{"formula": "PtCuNi", "sg": "P3m1", "xc": "SevenNet-0 (machine-learned potential)", "E_f [eV/atom]": 0.0}